First-principles data

PBEsol run on Tl2CdGeO4 (I-4) finished: lowest ω_opt(Γ) (< 0 if imaginary) = -89.52 cm⁻¹, average high-frequency dielectric constant = 5.920, isotropically averaged refractive index n(λ → ∞) = 2.433, ne − no = -0.106
PBEsol run on rhombohedral BaCdSn2O6 (No. 155) finished: lowest ω_opt(Γ) (< 0 if imaginary) = -99.21 cm⁻¹
PET-MAD-S 1.6+D3(BJ) (machine-learned potential) run on C38H22 (P21/c), at 0.5 GPa finished: lowest ω_opt(Γ) (< 0 if imaginary) = 33.62 cm⁻¹
LDA run on tetragonal Sr2Ir (No. 140) finished: lowest ω_opt(Γ) (< 0 if imaginary) = -54.08 cm⁻¹
PET-OMat-S (machine-learned potential) run on cubic Ta5Ti3 (No. 229) finished: lowest ω_opt(Γ) (< 0 if imaginary) = -53.01 cm⁻¹
r2SCAN+D3(BJ) run on C22H18O2 (P-1), at 0.5 GPa finished: lowest ω_opt(Γ) (< 0 if imaginary) = 43.57 cm⁻¹
SevenNet-l3i5 (machine-learned potential) run on LiCuPb2Cl6 (R3) finished: lowest ω_opt(Γ) (< 0 if imaginary) = 36.49 cm⁻¹
SevenNet-l3i5 (machine-learned potential) run on Nb2Ti4Cu3 (P-3m1) finished: lowest ω_opt(Γ) (< 0 if imaginary) = 47.88 cm⁻¹
PBEsol run on orthorhombic Pb2SnSSe2 (No. 44) finished: lowest ω_opt(Γ) (< 0 if imaginary) = 26.49 cm⁻¹
MACE-MPA-0 (machine-learned potential) run on Fe2Ni9Si (P4/mmm) finished: lowest ω_opt(Γ) (< 0 if imaginary) = 108.4 cm⁻¹
PBEsol run on triclinic KGaBr6 (No. 1) finished: lowest ω_opt(Γ) (< 0 if imaginary) = 15.66 cm⁻¹
SevenNet-0 (machine-learned potential) run on tetragonal ScAgSe2 (No. 113) finished: lowest ω_opt(Γ) (< 0 if imaginary) = 33.13 cm⁻¹